Al2Se3 (aluminum selenide) in Imm2, orthorhombic
functional: r2SCAN+rVV10 shifted to the HSE06 gap
refractive index at long wavelengths: 2.36
electronic permittivity: 5.55
refractive index at 589 nm: 2.47
birefringence at long wavelengths: 0.053
birefringence at 589 nm: 0.054
onset of direct absorption at 1 per μm: 3.22 eV

C12H12N2O5 in P-1, triclinic
functional: r2SCAN+rVV10 shifted to the HSE06 gap
refractive index at long wavelengths: 1.78
electronic permittivity: 3.19
refractive index at 589 nm: 1.85
birefringence at long wavelengths: 0.458
birefringence at 589 nm: 0.570
Abbe number: 13

Na3ScMo2O6 in C2/m
functional: r2SCAN+U shifted to the HSE06 gap
refractive index at long wavelengths: 2.06
electronic permittivity: 4.23
refractive index at 589 nm: 2.13
birefringence at long wavelengths: 0.178
birefringence at 589 nm: 0.219
Abbe number: 20

C8H4Br6 in C2/c, monoclinic
functional: r2SCAN+rVV10 shifted to the HSE06 gap
refractive index at long wavelengths: 1.92
electronic permittivity: 3.67
refractive index at 589 nm: 1.97
birefringence at long wavelengths: 0.090
birefringence at 589 nm: 0.109
Abbe number: 22

K2VSe3 (potassium vanadium selenide) in P-1, triclinic
functional: r2SCAN+rVV10 shifted to the HSE06 gap
refractive index at long wavelengths: 2.21
electronic permittivity: 4.90
refractive index at 589 nm: 2.48
birefringence at long wavelengths: 0.310
birefringence at 589 nm: 0.549
onset of direct absorption at 1 per μm: 2.19 eV

Ba3SrPo4 in Cmmm
functional: r2SCAN+rVV10 shifted to the HSE06 gap
refractive index at long wavelengths: 2.48
electronic permittivity: 6.14
refractive index at 589 nm: 2.77
birefringence at long wavelengths: 0.002
birefringence at 589 nm: 0.004
onset of direct absorption at 1 per μm: 2.55 eV

KUVO6 in P21/c
functional: r2SCAN shifted to the HSE06 gap
refractive index at long wavelengths: 1.94
electronic permittivity: 3.75
refractive index at 589 nm: 2.00
birefringence at long wavelengths: 0.063
birefringence at 589 nm: 0.049
Abbe number: 21
observed: refractive index = 1.98 (at 589 nm, middle principal value)

AgAl2Te3Br in Cm, monoclinic
functional: r2SCAN+rVV10 shifted to the HSE06 gap
refractive index at long wavelengths: 2.45
electronic permittivity: 5.99
refractive index at 589 nm: 2.65
birefringence at long wavelengths: 0.048
birefringence at 589 nm: 0.115
onset of direct absorption at 1 per μm: 2.46 eV

schafarzikite-type MnSb2O4
functional: r2SCAN+U shifted to the HSE06 gap
refractive index at long wavelengths: 2.07
electronic permittivity: 4.27
refractive index at 589 nm: 2.15
birefringence at long wavelengths: 0.042
birefringence at 589 nm: 0.052
onset of direct absorption at 1 per μm: 2.89 eV

Aurivillius-phase SrBi2Ta2O9 in Cmc21, orthorhombic
functional: r2SCAN shifted to the HSE06 gap
refractive index at long wavelengths: 2.20
electronic permittivity: 4.85
refractive index at 589 nm: 2.27
birefringence at long wavelengths: 0.018
birefringence at 589 nm: 0.020
Abbe number: 26
observed: electronic permittivity = 5.3; SrBi2Ta2O9 (Cmc21): refractive index = 2.25 (film, at 1064 nm)

melilite-type Gd2Be2GeO7
functional: r2SCAN shifted to the HSE06 gap
refractive index at long wavelengths: 1.85
electronic permittivity: 3.43
refractive index at 589 nm: 1.87
birefringence at long wavelengths: 0.031
birefringence at 589 nm: 0.034
Abbe number: 57

Rb2ZnCrS4 (rubidium zinc chromium sulfide) in Fddd, orthorhombic
functional: r2SCAN+rVV10 shifted to the HSE06 gap
refractive index at long wavelengths: 2.14
electronic permittivity: 4.57
refractive index at 589 nm: 2.35
birefringence at long wavelengths: 0.154
birefringence at 589 nm: 0.171
onset of direct absorption at 1 per μm: 2.37 eV

SrYGaS4 (strontium yttrium gallium sulfide) in P21/m, monoclinic
functional: r2SCAN shifted to the HSE06 gap
refractive index at long wavelengths: 2.30
electronic permittivity: 5.28
refractive index at 589 nm: 2.40
birefringence at long wavelengths: 0.078
birefringence at 589 nm: 0.080
Abbe number: 17

Cs2KGa3F12 (cesium potassium gallium fluoride) in R-3m, rhombohedral
functional: r2SCAN shifted to the HSE06 gap
refractive index at long wavelengths: 1.45
electronic permittivity: 2.10
refractive index at 589 nm: 1.46
birefringence at long wavelengths: 0.011
birefringence at 589 nm: 0.012
Abbe number: 97

YTa3O9 in Pnma
functional: r2SCAN shifted to the HSE06 gap
refractive index at long wavelengths: 2.17
electronic permittivity: 4.70
refractive index at 589 nm: 2.22
birefringence at long wavelengths: 0.073
birefringence at 589 nm: 0.085
Abbe number: 32

Rb3VO3S in R3c, rhombohedral
functional: r2SCAN+rVV10 shifted to the HSE06 gap
refractive index at long wavelengths: 1.79
electronic permittivity: 3.20
refractive index at 589 nm: 1.84
birefringence at long wavelengths: 0.054
birefringence at 589 nm: 0.080
Abbe number: 23

Rb2Mn3Br8 in R-3m
functional: r2SCAN+U+rVV10 shifted to the HSE06 gap
refractive index at long wavelengths: 1.78
electronic permittivity: 3.15
refractive index at 589 nm: 1.81
birefringence at long wavelengths: 0.010
birefringence at 589 nm: 0.012
Abbe number: 32

CoHfF6 in R-3m
functional: r2SCAN+U shifted to the HSE06 gap
refractive index at long wavelengths: 1.44
electronic permittivity: 2.08
refractive index at 589 nm: 1.45
birefringence at long wavelengths: 0.004
birefringence at 589 nm: 0.004
Abbe number: 73

RhAsCl2 in P3m1
functional: r2SCAN+rVV10 shifted to the HSE06 gap
refractive index at long wavelengths: 2.60
electronic permittivity: 6.75
refractive index at 589 nm: 2.84
birefringence at long wavelengths: 0.180
birefringence at 589 nm: 0.316
onset of direct absorption at 1 per μm: 2.87 eV

BaCu2Te2 (barium copper telluride) in Pnma, orthorhombic
functional: r2SCAN+rVV10 shifted to the HSE06 gap
refractive index at long wavelengths: 3.12
electronic permittivity: 9.74
refractive index at 589 nm: 3.66
birefringence at long wavelengths: 0.206
birefringence at 589 nm: 0.474
onset of direct absorption at 1 per μm: 1.57 eV

KCuSbCl6 in P1, triclinic
functional: r2SCAN+rVV10 shifted to the HSE06 gap
refractive index at long wavelengths: 1.93
electronic permittivity: 3.72
refractive index at 589 nm: 2.03
birefringence at long wavelengths: 0.152
birefringence at 589 nm: 0.221
onset of direct absorption at 1 per μm: 2.42 eV

Cs3AcBi2O6 (cesium actinium bismuth oxide) in P-3m1, trigonal
functional: r2SCAN+rVV10 shifted to the HSE06 gap
refractive index at long wavelengths: 1.93
electronic permittivity: 3.74
refractive index at 589 nm: 1.99
birefringence at long wavelengths: 0.044
birefringence at 589 nm: 0.055
Abbe number: 21

InSnAsSe in P3m1, trigonal
functional: r2SCAN+rVV10 shifted to the HSE06 gap
refractive index at long wavelengths: 3.40
electronic permittivity: 11.6
refractive index at 589 nm: 3.83
birefringence at long wavelengths: 0.341
birefringence at 589 nm: 0.168
onset of direct absorption at 1 per μm: 0.61 eV

defect pyrochlore CsFe2F6 in Pnma, orthorhombic
functional: r2SCAN+U shifted to the HSE06 gap
refractive index at long wavelengths: 1.59
electronic permittivity: 2.53
refractive index at 589 nm: 1.59
birefringence at long wavelengths: 0.040
birefringence at 589 nm: 0.039
onset of direct absorption at 1 per μm: 1.43 eV